{"formula": "Ni₄In₂RhSbO₁₂ (0001) surface", "sg": "R3, No. 146", "case": "slab: large", "xc": "r2SCAN", "ΔE_OOH* (r2SCAN) [eV]": 4.02}
{"formula": "3R-silver nickel oxide (01-12) surface", "sg": "R-3m, No. 166", "case": "slab: large", "xc": "r2SCAN", "ΔE_OOH* (r2SCAN) [eV]": 3.93}